{"formula": "AlCo3W2", "sg": "Cmmm", "case": "(001) in-plane biaxial strain of -3.6%", "xc": "r²SCAN", "volume per atom [Å3/atom]": 11.9}